Computed values

Task: estimate the r2SCAN+rVV10 result for adsorbed Mo(CO)6 on θ-phase TaN(0001) with every next-layer N site taken by NH (coverage 1.12 × 10¹⁴ cm⁻², molecular state) (remark: an idealized termination).
Answer: minimum nonbonded O(ads)···H(surf) distance 2.42 angstrom